freestanding Hf0.5Zr0.5O2 membrane with (001) faces and 6 cation layers, derived from the tetragonal P42/nmc polymorph, indexing cell 3.6 × 3.6 × 5.2 Å, alternate-plane Hf/Zr order, substitution per face: 2 NH for O per 26 Å² | r2SCAN+rVV10 (remark: not checked against measurements; it may have no barrier to the lower form; only metastable) | Δd_1,2/d_bulk (cation layers counted from the surface, average of both surfaces): -0.5 % | Δd_2,3/d_bulk (cation layers counted from the surface, average of both surfaces): 0.5 % | Δd_3,4/d_bulk (cation layers counted from the surface, average of both surfaces): 0.3 %
freestanding HfO2 membrane with (110) faces and 6 cation layers, derived from the tetragonal P42/nmc polymorph, indices based on a 3.6 × 3.6 × 5.2 Å unit cell, -1.5% in-plane biaxial strain, no adsorbates | r2SCAN+rVV10 (remark: this method missed its lab check; it may have no barrier to the lower form; only metastable) | Δd_1,2/d_bulk (cation layers counted from the surface, average of both surfaces): 2.7 % | Δd_2,3/d_bulk (cation layers counted from the surface, average of both surfaces): 1.1 % | Δd_3,4/d_bulk (cation layers counted from the surface, average of both surfaces): 0.6 %
unsupported 8-cation-layer ZrO2 (011) slab cleaved from the monoclinic P21/c phase, 38 Å² surface cell, 3 HCl added to each of the top and bottom faces | r2SCAN+rVV10 (remark: not checked against measurements) | Δd_1,2/d_bulk (cation layers counted from the surface, average of both surfaces): 5.8 % | Δd_2,3/d_bulk (cation layers counted from the surface, average of both surfaces): -2.6 % | Δd_3,4/d_bulk (cation layers counted from the surface, average of both surfaces): 3.2 % | Δd_4,5/d_bulk (cation layers counted from the surface, average of both surfaces): -0.5 %
free-standing α-Ga2O3(10-10) slab (corundum, R-3c) with 6 cation layers, Miller indices referred to a 5.0 × 5.0 × 13.4 Å cell, clean surface | r2SCAN+rVV10 (remark: this method missed its lab check) | Δd_1,2/d_bulk (cation layers counted from the surface, average of both surfaces): -32.2 % | Δd_2,3/d_bulk (cation layers counted from the surface, average of both surfaces): 21.2 % | Δd_3,4/d_bulk (cation layers counted from the surface, average of both surfaces): -14.5 %
free-standing (111)-cut slab of Pbca TiO2 (brookite) containing 4 layers of metal atoms, Miller indices referred to a 9.2 × 5.4 × 5.1 Å cell, clean surface | r2SCAN+rVV10 (remark: this method missed its lab check) | Δd_1,2/d_bulk (cation layers counted from the surface, average of both surfaces): -0.3 % | Δd_2,3/d_bulk (cation layers counted from the surface, average of both surfaces): 0.6 %
unsupported 2-cation-layer slab model of the (111) surface of cubic fluorite CeO2 (Fm-3m), clean surface | r2SCAN+rVV10 (remark: this method missed its lab check) | Δd_1,2/d_bulk (cation layers counted from the surface, average of both surfaces): -1.3 %
a free-standing (001) film of 6 cation layers cut from θ (C2/m) Al2O3, indexed on a 11.8 × 2.9 × 5.6 Å cell, at +2% biaxial strain, bare | r2SCAN+rVV10 (remark: this method missed its lab check) | Δd_1,2/d_bulk (cation layers counted from the surface, average of both surfaces): 12.7 % | Δd_2,3/d_bulk (cation layers counted from the surface, average of both surfaces): -0.4 % | Δd_3,4/d_bulk (cation layers counted from the surface, average of both surfaces): -0.1 %
(110) slab in vacuum with 10 cation layers cleaved from bulk rock-salt MgO (space group Fm-3m), clean surface | r2SCAN+rVV10 (remark: this method missed its lab check) | Δd_1,2/d_bulk (cation layers counted from the surface, average of both surfaces): -13.3 % | Δd_2,3/d_bulk (cation layers counted from the surface, average of both surfaces): 6.6 % | Δd_3,4/d_bulk (cation layers counted from the surface, average of both surfaces): -2.4 % | Δd_4,5/d_bulk (cation layers counted from the surface, average of both surfaces): 1.3 % | Δd_5,6/d_bulk (cation layers counted from the surface, average of both surfaces): -0.7 %